Fe₆InGe [P4/mmm]
functional: PBEsol
N(E) within ~0.4 eV of E_F: 0.695 states/eV per atom
near-E_F spin polarization: -52.61 %
maximum local spin moment: 2.399 μ_B